According to optB88-vdW, LiBaSr3Bi3O12 (R-3m) (remark: doubtful: it includes the strain energy of another functional's geometry) has an energy of mixing from LiBa4Bi3O12 and LiSr4Bi3O12 in the Im-3m structure of 1.204 meV/atom.